| formula | space group | case | method | remark | result |
|---|---|---|---|---|---|
| Pd4Cu3In2 | C2/m | neutral Cu-on-In antisite, 36-atom cell, from the pure elements | DFT (r2SCAN) | - | ΔE_f 1.21 eV |
| PdAgZn₂ | Fm-3m, No. 225 | (1 1 0) facet, 8.7 Å thick film | DFT (PBEsol) | - | surface energy 1.20 J/m2 |
| Ni₃Au₄ | I4/mmm, No. 139 | neutral point defect V_Ni (13-fold site), 35-atom host supercell | DFT (r2SCAN) | - | average displacement of first-nearest-neighbor atoms away from the defect site -0.069 angstrom; maximum atomic displacement in the host lattice 0.226 angstrom |
| YCu₃P₂ | P-3m1, No. 164 | (11-20) facet, 3.9 Å thick film | DFT (PBEsol) | - | EA 4.12 eV |
| Zr2CuGe4 | Cmcm | (001) surface, 3.8 Å film | DFT (PBEsol) | - | surface energy 1.57 J/m2 |
| Zn₂Si₂PAs₃ | C2, No. 5 | point defect Te_P, substituted fraction x = 1/4 | mTASK | - | calculated maximum gap around the Fermi energy 1.915 eV; calculated HOMO-LUMO energy gap ΔE_HL 0.000 eV |
| Ti₃CoZn₂ | P4/mmm, No. 123 | (1 1 0) facet, 8.5 Å thick film | DFT (PBEsol) | - | vacuum work function 4.31 eV |
| AgCoF₄ | P2/m, No. 10 | point defect Zn_Co, substituted fraction x = 1/4 | hybrid DFT (HSE06) | doubtful: it includes the strain energy of another functional's geometry | energy of substitution 1.44 eV |